Relaxed structures from a DFT study of N on O's site near the interface of Al2O3 on Al0.25Ga0.75N(0001)

They can include metastable forms and reference structures, such as a clean host or a free molecule. Learned potentials proposed many of the starting structures, and made any amorphous part.

A periodic cell (Al142Ga112H8N151O157, charge +2, net moment 1 μB), relaxed in HSE06:
570
Lattice="11.037 11.47 0 -11.92 11.47 0 -0.3357 -0.4538 23.5157" pbc="T T T"
N 0.789 10.081 0.049
N -8.442 12.36 0.016
N 3.038 12.352 0.022
N 5.122 14.649 0.042
N -6.358 14.655 0.036
N 2.521 4.005 0.118
N -0.537 4.793 0.136
N -3.65 5.491 0.077
N 2.073 15.467 0.13
N -0.985 16.265 0.124
N -4.099 16.968 0.062
N 0.345 21.562 0.072
N 0.345 1.684 0.21
N 4.692 6.293 0.207
N -4.575 8.59 0.199
N 6.9 8.594 0.185
N -0.096 13.152 0.203
N -3.212 13.874 0.16
N 8.271 13.868 0.168
N 4.258 17.756 0.21
N 1.722 7.081 0.291
N -1.455 7.85 0.332
N -7.548 9.329 0.259
N 3.931 9.325 0.252
N -2.372 10.918 0.317
N 9.101 10.922 0.34
N -5.397 11.635 0.323
N 6.081 11.634 0.327
N 1.278 18.551 0.286
N -1.898 19.315 0.328
Al -6.758 12.932 0.728
Al 4.72 12.927 0.737
Ga 1.727 13.648 0.732
Ga -9.748 13.653 0.728
Ga -4.587 15.193 0.692
Ga 6.895 15.185 0.702
Ga -1.012 3.003 0.768
Ga 1.215 5.254 0.82
Ga -1.919 6.002 0.82
Ga -4.956 6.763 0.792
Ga -8.926 10.626 0.764
Ga 2.551 10.621 0.765
Ga -0.534 11.338 0.802
Ga -1.457 14.475 0.757
Ga -7.611 15.934 0.775
Ga 3.863 15.934 0.776
Ga 0.765 16.726 0.813
Ga -2.368 17.471 0.81
Ga -5.397 18.235 0.784
Ga -0.975 22.811 0.818
Al 3.471 7.573 0.859
Ga 0.34 8.349 0.858
Ga -2.83 9.098 0.905
Ga 8.649 9.092 0.904
Al -5.83 9.837 0.866
Al 5.649 9.837 0.868
Al -3.647 12.188 0.879
Al 7.828 12.187 0.895
Al 3.03 19.043 0.852
Ga -0.102 19.821 0.857
N -0.974 2.97 2.717
N 4.303 4.493 2.732
N -4.967 6.797 2.742
N 6.507 6.8 2.738
N 3.387 7.561 2.743
N -8.94 10.67 2.723
N 2.539 10.666 2.722
N -0.539 11.369 2.746
N -6.76 12.867 2.673
N 4.718 12.865 2.677
N -9.778 13.642 2.703
N 1.701 13.639 2.703
N -1.416 14.44 2.708
N -4.536 15.199 2.689
N 6.944 15.196 2.694
N 3.862 15.959 2.731
N 2.945 19.029 2.738
N 1.23 5.302 2.769
N -1.878 6.014 2.77
N 0.382 8.306 2.796
N -2.765 9.091 2.819
N 8.709 9.089 2.819
N -5.831 9.89 2.75
N 5.645 9.89 2.752
N 10.936 11.372 2.758
N -3.687 12.152 2.757
N 7.787 12.152 2.77
N 0.785 16.772 2.763
N -2.324 17.484 2.764
N -0.063 19.776 2.797
Ga -7.623 9.365 3.345
Al -5.427 11.653 3.332
Al 6.048 11.652 3.343
Al -8.488 12.402 3.335
Al 2.99 12.401 3.337
Ga -3.197 13.947 3.348
Ga -6.293 14.665 3.322
Ga 5.185 14.665 3.325
Ga 2.096 15.446 3.347
Ga 0.356 1.697 3.359
Ga 2.539 3.975 3.352
Ga -0.539 4.747 3.387
Ga -3.658 5.503 3.363
Ga 4.741 6.284 3.361
Al 1.671 7.045 3.382
Ga -1.421 7.808 3.386
Ga -4.537 8.579 3.406
Ga 6.939 8.578 3.41
Ga 3.856 9.366 3.355
Ga 0.797 10.115 3.399
Ga -2.324 10.89 3.39
Ga 9.152 10.887 3.396
Ga -0.088 13.167 3.352
Ga 8.282 13.946 3.359
Ga -0.984 16.218 3.381
Ga -4.102 16.975 3.36
Ga 4.299 17.753 3.355
Al 1.228 18.514 3.377
Ga -1.866 19.275 3.385
Ga 0.356 21.584 3.398
N -5.402 11.647 5.233
N 6.072 11.647 5.244
N 0.308 1.72 5.319
N -2.701 2.477 5.317
N 2.539 3.976 5.306
N -0.555 4.707 5.348
N -3.67 5.544 5.316
N -6.688 6.314 5.312
N 4.787 6.314 5.322
N 1.661 7.034 5.282
N -1.444 7.838 5.337
N -7.644 9.384 5.296
N 3.833 9.385 5.308
N -10.661 10.124 5.344
N 0.821 10.125 5.346
N -2.308 10.839 5.343
N 9.166 10.835 5.348
N -8.522 12.366 5.254
N 2.958 12.367 5.254
N -0.133 13.192 5.31
N -3.142 13.948 5.308
N -6.282 14.686 5.283
N 5.199 14.686 5.281
N 2.098 15.448 5.299
N -1 16.179 5.341
N -4.117 17.017 5.316
N 1.217 18.505 5.276
N -1.894 19.307 5.338
N -4.493 8.56 5.356
N 6.98 8.56 5.362
Ga 2.092 2.191 5.944
Al -0.979 2.957 5.946
Ga -4.068 3.735 5.917
Ga 4.314 4.505 5.896
Ga -1.878 6.027 5.921
Al -4.952 6.805 5.908
Al 6.524 6.806 5.915
Ga -8.055 7.58 5.911
Ga 3.422 7.581 5.923
Ga 0.346 8.326 5.94
Al -2.746 9.085 5.925
Al 8.726 9.084 5.935
Ga -5.85 9.866 5.902
Ga 5.627 9.867 5.914
Al -8.933 10.627 5.915
Al 2.546 10.634 5.922
Ga 7.841 12.149 5.917
Ga -3.637 12.152 5.911
Ga -6.747 12.895 5.887
Ga 4.728 12.903 5.895
Ga 1.651 13.664 5.939
Al -1.42 14.429 5.939
Ga -4.507 15.204 5.911
Ga 3.874 15.977 5.89
Ga 0.776 16.724 5.947
Ga -2.322 17.496 5.922
Ga -0.101 19.795 5.934
Ga -0.096 -0.084 5.958
Ga 1.218 5.254 5.954
Ga -0.533 11.391 5.955
N 4.267 4.495 7.846
N -4.942 6.806 7.799
N 6.529 6.809 7.809
N -2.719 9.098 7.824
N 8.745 9.098 7.837
N -5.891 9.872 7.85
N -8.913 10.599 7.816
N 2.569 10.613 7.825
N -6.755 12.908 7.838
N 4.719 12.926 7.847
N 3.832 15.968 7.834
N -0.061 -0.054 7.919
N 2.06 2.227 7.93
N -0.98 2.905 7.86
N -4.037 3.706 7.872
N 1.251 5.227 7.937
N -1.856 6.015 7.865
N -8.046 7.618 7.866
N 3.429 7.621 7.887
N 0.357 8.312 7.894
N 5.585 9.877 7.867
N -0.492 11.423 7.915
N -3.631 12.179 7.87
N 7.847 12.176 7.874
N 1.622 13.702 7.92
N -1.418 14.379 7.853
N -4.478 15.173 7.866
N 0.81 16.697 7.926
N -2.306 17.483 7.867
N -0.097 19.782 7.886
Ga -6.718 6.299 8.41
Ga 4.757 6.298 8.418
Ga -4.513 8.619 8.425
Ga 6.956 8.619 8.447
Al -3.165 13.92 8.449
Ga -6.285 14.696 8.415
Ga 5.191 14.714 8.437
Al 0.328 1.685 8.531
Al -2.732 2.447 8.45
Al 2.566 3.972 8.483
Ga -0.572 4.718 8.5
Ga -3.63 5.527 8.464
Ga 1.678 7.046 8.526
Ga -1.414 7.795 8.501
Al -7.618 9.373 8.454
Al 3.855 9.384 8.46
Ga -10.671 10.091 8.525
Ga 0.812 10.096 8.527
Ga -2.281 10.891 8.477
Ga 9.191 10.887 8.498
Ga -5.409 11.654 8.479
Ga 6.064 11.673 8.475
Ga -8.517 12.38 8.481
Ga 2.959 12.4 8.5
Al -0.105 13.167 8.528
Al 2.134 15.445 8.473
Ga -1.011 16.191 8.498
Ga -4.081 16.994 8.467
Ga 1.239 18.523 8.501
Ga -1.865 19.264 8.503
N -2.709 2.461 10.335
N -6.698 6.28 10.335
N -3.13 13.941 10.335
N 2.643 3.98 10.415
N -3.647 5.547 10.422
N 4.766 6.275 10.353
N -4.526 8.699 10.363
N 6.923 8.7 10.401
N -7.614 9.405 10.352
N 3.855 9.425 10.365
N -2.252 10.891 10.422
N -5.438 11.66 10.44
N 6.027 11.697 10.426
N -6.302 14.72 10.351
N 5.182 14.755 10.382
N 2.221 15.457 10.388
N -4.116 17.011 10.425
N 0.307 1.677 10.491
N -0.609 4.692 10.471
N 1.705 7.013 10.53
N -1.398 7.764 10.455
N -10.629 10.04 10.493
N 0.858 10.047 10.495
N 9.21 10.885 10.452
N -8.533 12.339 10.451
N 2.943 12.374 10.478
N -0.121 13.165 10.484
N -1.04 16.175 10.475
N 1.258 18.499 10.481
N -1.864 19.234 10.455
Ga -4.051 3.727 10.912
Al 4.401 4.53 10.942
Ga 1.211 5.184 10.938
Ga -4.962 6.873 10.943
Ga -4.506 15.178 10.904
Ga 0.798 16.672 10.887
Ga 2.107 2.195 11.002
Al -1.035 2.921 11.016
Ga 6.503 6.868 10.971
Ga -7.975 7.595 10.963
Ga 3.508 7.616 10.956
Ga -2.717 9.118 10.969
Ga 8.745 9.11 11.002
Al -5.876 9.902 10.975
Al 5.589 9.956 10.952
Ga -3.626 12.156 11.041
Ga -6.771 12.954 10.98
Ga 4.703 12.996 11.007
Al -1.45 14.408 11.033
Al 3.952 16.037 10.984
Al -8.918 10.582 11.083
Al 2.553 10.617 11.097
Ga -0.494 11.305 11.139
Ga 7.835 12.158 11.062
Ga 1.659 13.709 11.05
Ga -0.1 19.721 11.134
Ga -1.922 6.021 11.166
Ga 0.352 8.264 11.16
Ga -11.979 11.275 11.174
Ga -2.379 17.481 11.163
H -3.588 12.171 12.581
H 7.799 12.161 12.602
O -4.849 7.351 12.712
O -6.144 9.895 12.718
O 5.328 10.067 12.707
O -4.561 14.814 12.737
O -7.112 16.179 12.711
O 0.731 16.452 12.721
O -1.074 2.921 12.846
O 0.954 4.936 12.782
O 6.553 7.335 12.779
O -7.581 7.475 12.769
O 3.997 7.571 12.782
O -2.379 8.998 12.799
O -7.121 13.421 12.804
O 6.973 14.931 12.77
O 4.295 16.216 12.763
O -2.892 20.417 12.832
O -8.89 10.743 12.88
O 2.575 10.81 12.894
O 4.381 13.496 12.851
O -1.483 14.444 12.866
O 1.948 2.335 12.955
O -2.402 6.175 13.043
O -0.239 10.79 12.955
O 1.493 13.9 12.996
O -2.932 17.57 13.001
O -0.221 19.329 13.036
O -0.698 22.18 12.991
O 0.275 7.904 13.076
Al 0.568 3.346 13.541
Al -3.317 7.718 13.537
Al 4.141 6.051 13.627
Al 5.379 8.515 13.601
Al -6.19 14.78 13.611
Al 5.327 14.886 13.626
Al -3.765 19.084 13.57
Al -6.136 8.29 13.682
Al -3.135 14.32 13.732
Al 0.106 15.018 13.663
Al -2.683 2.938 13.836
Al 0.898 6.385 13.832
Al -7.318 10.708 13.83
Al 3.569 17.514 13.792
Al 0.409 17.839 13.777
Al -0.883 9.279 13.898
Al 4.126 10.873 13.866
Al -8.514 13.501 13.937
Al -1.361 20.638 13.939
Al 2.962 13.661 13.962
Al 1.138 11.229 14.132
Al -10.324 11.076 14.171
O 2.547 6.067 14.476
O -3.207 12.759 14.607
O 8.327 12.794 14.633
O -0.804 16.851 14.598
O 1.988 17.632 14.65
O -4.513 8.572 14.748
Al -2.078 5.891 14.803
O 6.889 8.542 14.778
O -6.341 11.833 14.806
O 5.18 11.936 14.838
O -7.721 14.844 14.826
Al -2.578 17.174 14.788
O -6.317 6.74 14.895
O -7.229 9.275 14.861
O 4.288 9.366 14.86
O 2.765 12.148 14.938
O 3.844 14.954 14.887
O -0.241 5.774 14.97
O -8.77 12.042 14.955
O 0.028 12.346 15.034
O -2.884 15.428 15.036
O -2.363 19.078 14.98
O 0.496 0.738 15.093
O -2.115 4.068 15.108
O -2.006 7.712 15.059
O 0.694 9.774 15.113
O -1.986 10.245 15.075
O 9.457 10.189 15.105
O -5.2 14.359 15.083
O 6.479 14.467 15.065
O 0.283 21.058 15.109
O 4.937 6.472 15.176
Al 9.77 11.898 15.248
Al -1.727 11.958 15.235
O 0.634 3.287 15.288
Al -4.842 12.527 15.426
Al 6.696 12.581 15.445
O 0.438 14.862 15.404
O -4.418 17.32 15.498
O -3.869 5.848 15.629
Al -3.428 9.532 15.824
Al 7.998 9.536 15.841
Al 3.36 6.223 16.043
Al -4.964 7.248 16.018
Al -0.53 4.442 16.12
Al 6.532 7.224 16.054
Al -4.394 15.596 16.169
Al -4.01 4.189 16.307
Al -7.369 12.141 16.347
Al -0.558 16.23 16.324
O -4.169 11.002 16.404
O 7.276 11.013 16.414
Al 4.149 12.305 16.364
Al 1.905 17.819 16.42
Al 0.561 1.889 16.562
Al -7.458 8.999 16.55
Al 4.088 9.167 16.579
Al 0.122 13.438 16.56
Al -7.472 15.132 16.574
Al 3.911 15.35 16.63
O 1.434 7.714 16.671
N 2.75 7.836 16.667
O -8.977 8.094 16.724
O -1.16 1.288 16.77
Al 0.652 9.333 16.785
O -1.583 12.764 16.77
O -2.189 17.163 16.799
Al 0.529 20.554 16.772
O 0.285 17.64 16.867
Al -2.279 18.937 16.92
O -1.591 5.777 16.999
Al -1.962 7.519 17.026
O -3.6 8.194 17.026
O -5.752 12.779 17.017
O 5.794 12.892 17.027
O -3.949 19.626 16.968
O -8.108 13.606 17.138
O 3.282 4.923 17.182
O -6.21 7.896 17.22
O 5.322 7.993 17.209
O 3.387 13.748 17.16
O -5.961 15.829 17.226
O -7.523 10.616 17.303
O 4.006 10.761 17.316
O 5.489 15.885 17.293
O 2.818 16.591 17.294
O -1.143 20.26 17.297
O -0.932 8.92 17.37
O -0.183 3.42 17.538
O -0.636 14.897 17.547
O -2.917 3.732 17.661
O -3.411 15.176 17.655
Al -4.736 11.742 17.925
Al 6.731 11.775 17.936
Al -2.297 13.857 17.944
Al -1.855 2.362 17.974
O -10.424 12.787 18.006
O 1.063 12.789 17.99
O 1.525 9.827 18.274
O -9.935 9.792 18.358
Al -2.385 5.258 18.643
O -3.428 12.592 18.636
Al -2.85 16.711 18.557
O 8.058 12.582 18.658
Al -8.671 13.681 18.815
Al 2.819 13.709 18.842
O -2.212 18.58 18.847
Al 5.04 7.611 18.94
O -1.806 7.179 18.988
Al -6.435 7.58 18.952
Al -6.05 16.014 19.045
Al -1.651 20.688 18.979
Al -1.297 9.216 19.125
O -5.603 10.73 19.091
O 5.906 10.738 19.101
Al -10.405 11.371 19.11
Al 1.06 11.393 19.111
Al 5.424 16.021 19.144
O 2.09 3.585 19.189
Al 2.902 5.206 19.189
O 4.605 5.934 19.189
O 1.617 6.539 19.238
O 3.705 8.77 19.189
O 8.67 10.025 19.21
Al -7.414 10.558 19.221
O -0.655 10.924 19.247
O 1.653 15.063 19.215
O -1.085 22.397 19.189
Al 0.277 3.377 19.344
O -7.76 8.724 19.273
O -2.859 10.076 19.282
Al 4.094 10.607 19.253
Al -0.176 14.852 19.342
Al 2.46 16.696 19.266
O 4.183 17.388 19.323
O 1.221 18.03 19.364
O -0.914 2.069 19.485
O -0.826 4.86 19.522
Al 1.915 8.365 19.465
O -8.546 11.977 19.476
O 2.938 11.997 19.483
O -1.363 13.543 19.476
O -7.164 14.668 19.505
O -1.29 16.32 19.485
Al 1.48 19.833 19.535
O -3.946 5.104 19.597
Al -2.095 11.888 19.587
Al 9.404 11.861 19.59
O 4.33 14.649 19.555
O -4.413 16.595 19.56
Al 7.101 9.62 19.74
Al -0.648 18.045 19.697
Al -0.206 6.591 19.756
O -5.016 8.025 19.82
O 6.462 8.038 19.8
Al -4.431 9.628 19.765
O 0.131 8.437 19.945
O -0.347 19.894 19.954
O -10.354 11.118 21.025
O 1.152 11.1 21.018
O 3.021 5.058 21.135
O 0.542 3.538 21.22
O -7.515 10.523 21.194
O 3.975 10.519 21.19
O -5.222 13.499 21.213
O 6.263 13.48 21.23
O 0.087 15.012 21.22
O 2.584 16.503 21.184
O 2.053 8.556 21.3
O -2.656 12.017 21.306
O 8.835 11.998 21.302
O -9.456 8.583 21.351
O -8.532 13.677 21.415
O 2.939 13.666 21.437
Al -6.718 14.331 21.418
O 5.335 16.15 21.402
O -6.165 16.168 21.386
O -2.548 3.766 21.49
O -0.675 6.292 21.494
O -4.29 9.679 21.528
O 7.221 9.676 21.504
Al 4.765 14.313 21.453
O -3.006 15.248 21.475
Al -4.356 16.519 21.509
O -1.137 17.756 21.455
Al -3.901 5.038 21.555
O -3.492 6.837 21.618
O -6.682 7.553 21.609
O 4.795 7.551 21.567
O -1.49 9.185 21.564
Al 0.486 9.503 21.625
Al -8.755 11.841 21.555
Al 2.727 11.841 21.568
O -3.929 18.318 21.596
O -1.917 20.668 21.625
Al 0.014 20.987 21.643
Al -0.891 4.458 21.748
Al -1.349 15.938 21.731
Al 2.233 3.567 21.752
Al -4.885 7.989 21.776
Al 6.601 7.994 21.761
Al -3.613 13.524 21.785
Al 7.876 13.509 21.795
Al 1.776 15.024 21.767
Al 4.433 5.813 21.865
Al -7.834 8.918 21.91
Al 3.65 8.912 21.909
Al 4.005 17.28 21.862
Al -1.887 7.457 22.027
Al -2.761 10.399 22.014
Al 8.732 10.394 22.041
Al -2.318 18.93 22.019
H 0.002 1.207 22.707
H -0.441 12.681 22.7
H 1.358 6.647 22.788
H -5.706 11.153 22.815
H 5.779 11.159 22.819
H 0.912 18.121 22.783
